DFT results

With r2SCAN meta-GGA, we obtain for As2HgO6 (P-31m, #162) a calculated band gap of 1.50 eV. Calculations on B2CoCr2 (P4/mbm, #127) with r2SCAN meta-GGA yield a calculated band gap of 0.00 eV. With r2SCAN meta-GGA, we obtain for the (0001) surface of Ba3Ca3Au2Si (P-62m) a surface energy of 0.47 J/m2. Calculations on Nb11MnSi24 (C222) with r2SCAN meta-GGA yield a bulk modulus of 175 GPa. Calculations on BaInKP2 (C2/m, #12) with r2SCAN+rVV10 yield a calculated band gap of 1.64 eV. Calculations on O28S4TcTe7 (P1, #1) with r2SCAN+rVV10 yield an energy of formation of -1.29 eV/atom. With RPBE, we obtain for the (104) face of Al4CoFe3 (P4/mmm, #123) an adsorption energy of H by RPBE of -0.58 eV, an adsorption energy of N by RPBE of -0.85 eV and an adsorption energy of H less that of N by RPBE of 0.27 eV. With r2SCAN meta-GGA, we obtain for the (110) face of Ag7S2Se2 (Cm, #8) an adsorption energy of OH by r2SCAN of 0.88 eV, an adsorption energy of OOH by r2SCAN of 4.23 eV and an adsorption energy of OH less that of OOH by r2SCAN of -3.34 eV. With r2SCAN+rVV10, we obtain for SeSiSr4Te (I2_12_12_1, #24) a density of 4.33 g/cm³, an energy above competing phases of 68 meV/atom and a cohesive energy of 3.95 eV/atom. Calculations on GeNa3Te3 (P2_1/c, #14) with r2SCAN+rVV10 yield a volume of 31.1 Å³/atom. Calculations on IrPd2Ta (I4/mmm, #139) with r2SCAN meta-GGA yield an energy of formation of -0.43 eV/atom. Calculations on the (100) face of La2P4Zn (P2_1, #4) with r2SCAN meta-GGA yield an ionization energy of 3.06 eV. With r2SCAN meta-GGA, we obtain for C2Pt2Ti3 (P6_3mc, #186) a bulk modulus of 219 GPa. With r2SCAN meta-GGA, we obtain for GeNiPtSi (P2_1/m, #11) a net moment of 0.00 μB/atom. With r2SCAN+rVV10, we obtain for F2Li (Pnnm, #58) a density of 2.66 g/cm³, an energy above competing phases of 89 meV/atom and a cohesive energy of 3.21 eV/atom. With r2SCAN+rVV10, we obtain for Ba2NF (R-3m) a bulk modulus of 56 GPa.